Calculated properties

Calculations on N on O's site next to a vacancy of Zn in wurtzite ZnO (P63mc) (charge +1, C1 symmetry, local vibrational mode: the 2nd highest of 3, in a phonon gap) with DFT (r2SCAN) (remark: its lab check passed, but had no case like this; the defect's name may not fit its relaxed structure) yield a change in harmonic vibrational frequency on ¹⁸O labelling of one ¹⁶O lying 1.24 Å from the N of the defect of -0.8 cm⁻¹. Calculations on Si on Sb's site next to a vacancy of Sb in zinc-blende GaSb (F-43m) (charge 0, C1 symmetry, local vibrational mode: the 3rd highest of 3) with DFT (r2SCAN) yield a change in harmonic wavenumber when the defect's silicon-28 atom is replaced by silicon-30 of -8.1 cm⁻¹.